formula, symmetry, method, states at the Fermi level [per eV per atom]
NiAuSn₂, No. 164, r²SCAN, 0.47
Ru₂TiAl, No. 123, r²SCAN, 0.58
Cs₂KInCl₅, No. 36, r²SCAN+rVV10, 0.073
NaPdHg, No. 74, r²SCAN, 0.26